diamond-cubic Ge (Fd-3m), interstitial Cr atom, charge +1, 5 unpaired electrons by r2SCAN meta-GGA -> Cr-Ge bond length (4 nearest Ge atoms) 2.58 Å, spring constant along the Cr–Ge axis for each of the 4 nearest Ge atoms 3.9 eV/Å², distance from Cr to each of its 5th through 10th closest Ge neighbors 2.88 Å, bond-stretching force constant k between Cr and its 5th through 10th closest Ge atoms 1.1 eV/Å²